Computed values

Q: What does r2SCAN+rVV10 give for a neutral Ag vacancy in Ag2CsCuNa2Sb2 in C2/m?
A: The total magnetic moment change ΔM upon vacancy formation is 0.00 Bohr magnetons.